Simulation summary

Q: What does r2SCAN ΔSCF on r2SCAN+rVV10 geometries give for a surface Co atom (bonded to H and 9 Co; level with the adsorbate-free surface's top heavy atom; one of 4 alike) beside reacted H2Se (split into Se (on Co) and 2 × H (on Co)) on adsorbate-free Co (0001) facet (at a coverage of 1.19/nm²) (remark: its lab check passed, but had no case like this; its calibration, in a metal, may not carry over; other products may be lower; about the mean of a spin-split line)?
A: The Co 2p3/2 BE (vs. E$_{F}$, one-point calibration to experiment) is 778.38 eV.

Task: estimate the r2SCAN ΔSCF on r2SCAN+rVV10 geometries result for a surface Co atom (bonded to H and 7 Si, and to B of the adsorbate; 0.4 Å below the adsorbate-free surface's top heavy atom) beside intact adsorbed BH3 on (111)-oriented CoSi$_{2}$ with a bare surface ending in the atomic planes Si, Co, Si (at a coverage of 0.91/nm²) (remark: its lab check passed, but had no case like this; its calibration, in a metal, may not carry over).
Answer: Co 2p3/2 BE (vs. E$_{F}$, one-point calibration to experiment) 778.47 eV

Q: What does r2SCAN ΔSCF on r2SCAN+rVV10 geometries give for a Co atom (bonded to 7 C, and to Al of the surface) of intact adsorbed CoCp(CO)2 on pristine AlN(10$\bar{1}$0) (at a coverage of 1.08/nm²) (remark: its lab check passed, but had no case like this; its calibration, in a metal, may not carry over; less sure for a transition metal in a compound)?
A: The E$_{B}$(Co 2p3/2) (adsorbate-free surface E$_{vac}$ = 0, calibrated to one experimental line) is 785.62 eV.

Q: What does r2SCAN ΔSCF on r2SCAN+rVV10 geometries give for a Co atom (in C11H10Co2O5; bonded to 4 C and Co, and to Mo of the surface) of the adsorbed product of the step CCTBA → CO* + C11H10Co2O5* (CCTBA dissociates at its Co-C bond) on adsorbate-free Mo (110) facet (at a coverage of 0.89/nm²) (remark: its lab check passed, but had no case like this; its calibration, in a metal, may not carry over; the product may have lower forms; less sure for a transition metal in a compound)?
A: The Co 2p3/2 BE (vs. E$_{F}$, one-point calibration to experiment) is 779.24 eV.